{"compound": "NbAl", "space_group": "P-6m2", "system": "(11-20) surface plane, film 7.3 angstroms in thickness", "method": "GGA-PBEsol", "remark": "doubtful", "density of states within about 0.2 eV of the Fermi level [states/eV per atom]": 0.847}
{"compound": "Hf₂PtCu", "space_group": "P4/mmm", "method": "RPBE", "density of states within about 0.2 eV of the Fermi level [states/eV per atom]": 0.766}
{"compound": "C40 NbSi2", "space_group": "P6222", "system": "(0001) surface, 4.4 Å film", "method": "r²SCAN", "density of states within about 0.2 eV of the Fermi level [states/eV per atom]": 0.553}
{"compound": "Sr-122", "space_group": "I4/mmm", "system": "(101) surface plane, film 7.5 angstroms in thickness", "method": "r²SCAN", "density of states within about 0.2 eV of the Fermi level [states/eV per atom]": 0.495, "spin polarisation near the Fermi level [%]": 14.46, "largest spin moment on one atom [μB]": 2.596}
{"compound": "LiMg₂Sn", "space_group": "Cm", "system": "(010) surface plane, film 8.3 angstroms in thickness", "method": "GGA-PBE", "density of states within about 0.2 eV of the Fermi level [states/eV per atom]": 0.219}
{"compound": "ordered In₀.₂₅Al₀.₇₅", "system": "film with its surfaces parallel to the (0001) planes, thickness ~8 Å, Cd replacing the outermost In atoms", "method": "RPBE", "remark": "doubtful", "density of states within about 0.2 eV of the Fermi level [states/eV per atom]": 0.558}
{"compound": "vanadium disilicide", "system": "film with its surfaces parallel to the (0001) planes, approximately 8 Å thick", "method": "GGA-PBEsol", "density of states within about 0.2 eV of the Fermi level [states/eV per atom]": 0.670, "spin polarisation near the Fermi level [%]": -6.75, "largest spin moment on one atom [μB]": 0.937}
{"compound": "Li₂AuGa", "space_group": "F-43m", "method": "AM05", "density of states within about 0.2 eV of the Fermi level [states/eV per atom]": 0.292, "mean Fermi velocity [10⁵ m/s]": 10.51}
{"compound": "indium antimonide", "system": "film with its surfaces parallel to the (100) planes, thickness ~12 Å, P replacing the outermost Sb atoms", "method": "GGA-PBEsol", "density of states within about 0.2 eV of the Fermi level [states/eV per atom]": 0.551}
{"compound": "MnFeCo₂", "space_group": "Immm", "system": "(010) surface plane, film 8.1 angstroms in thickness", "method": "GGA-PBE", "remark": "doubtful", "density of states within about 0.2 eV of the Fermi level [states/eV per atom]": 0.936}
{"compound": "AuIn₂Sn₂", "space_group": "Fmm2", "method": "GGA-PBE", "density of states within about 0.2 eV of the Fermi level [states/eV per atom]": 0.442}
{"compound": "PdTaNbSe₆", "space_group": "Cm", "system": "isolated sheet, 2 layers thick", "method": "rVV10", "density of states within about 0.2 eV of the Fermi level [states/eV per atom]": 0.189}
{"compound": "orthorhombic TiNiSi", "space_group": "Pnma", "system": "(010) surface, 5.5 Å film", "method": "GGA-PBE", "density of states within about 0.2 eV of the Fermi level [states/eV per atom]": 1.258}
{"compound": "VPtSi", "space_group": "F-43m", "system": "(110) surface plane, film 6.1 angstroms in thickness", "method": "GGA-PBEsol", "density of states within about 0.2 eV of the Fermi level [states/eV per atom]": 0.843, "spin polarisation near the Fermi level [%]": 3.72, "largest spin moment on one atom [μB]": 1.222}
{"compound": "2H-TaS2", "space_group": "P63/mmc", "method": "r²SCAN", "density of states within about 0.2 eV of the Fermi level [states/eV per atom]": 0.722}
{"compound": "Ta₃CN₂", "space_group": "Amm2", "system": "(010) surface plane, film 4.6 angstroms in thickness", "method": "GGA-PBEsol", "density of states within about 0.2 eV of the Fermi level [states/eV per atom]": 1.002}